Crystal & Space group & Case & Functional & Result \\
\hline
CsCrN$_{2}$ & Fd$\bar{3}$m & - & r2SCAN+DMFT at 600 K & relative DMFT spectral weight of the magnetic ions at the poorer gap edge (taken as 0 for no gap or a gap set by a wide band) 0.00 % \\
AgIr(SO4)2 & C2/m & - & r2SCAN+rVV10 & compression modulus 65 GPa \\
AgGaTeS & I2$_{1}$2$_{1}$2$_{1}$ & - & r2SCAN+rVV10 & calculated min. direct gap 1.12 eV \\
MgGaF$_{5}$ & C2/c & - & r2SCAN+rVV10 & magnetization M 0.00 μB per atom \\
UCuP2 & I4/mmm & - & r²SCAN & calculated bandgap 0.00 eV \\
Cu$_{7}$Be & Fm$\bar{3}$m & - & r²SCAN & rigidity modulus 55 GPa; modulus of elasticity in tension 149 GPa \\
half-Heusler ThRhSb & - & - & r²SCAN & mass density 10.07 g/cm3; E$_{compound}$ − E$_{competing}$ phases -118 meV per atom; E$_{coh}$ 5.82 eV/atom \\
Mn2Co3Al & P-3m1 & (01-12) surface & r²SCAN & surface energy 2.33 J m⁻² \\
Cs3TlF6 & I4/mmm & - & AFQMC on cohesion (against r2SCAN) & ΔE$_{coh}$ (AFQMC − DFT) -0.01 eV/atom \\
senarmontite (antimony(III) oxide) & - & - & r2SCAN+rVV10 & magnetization M 0.00 μB per atom \\
SrCoRuO$_{5}$ (010) & P2$_{1}$/c & - & r²SCAN & surface energy 0.57 J m⁻² \\
Sr$_{2}$HfS$_{4}$ (001) & Pbca & - & r2SCAN+rVV10 & surface energy 0.55 J m⁻² \\